r²SCAN+rVV10 predicts that antifluorite Rb2Se has a root-mean-square displacement of Rb along one axis at 298 K of 0.170 Å and a root-mean-square displacement of Se along one axis at 298 K of 0.156 Å.
r²SCAN+U predicts that Co2FeSnO6 (#146) has a root-mean-square displacement of Co along one axis at 298 K of 0.060 Å, a root-mean-square displacement of Fe along one axis at 298 K of 0.062 Å, a root-mean-square displacement of Sn along one axis at 298 K of 0.055 Å and a root-mean-square displacement of O along one axis at 298 K of 0.068 Å.
r²SCAN gives La3Al5S12 (Ia-3d) a root-mean-square displacement of La along one axis at 298 K of 0.087 Å, a root-mean-square displacement of Al along one axis at 298 K of 0.087 Å and a root-mean-square displacement of S along one axis at 298 K of 0.087 Å.
r²SCAN gives Nd(ClO4)3 (#176) a root-mean-square displacement of Nd along one axis at 298 K of 0.101 Å, a root-mean-square displacement of Cl along one axis at 298 K of 0.105 Å and a root-mean-square displacement of O along one axis at 298 K of 0.157 Å.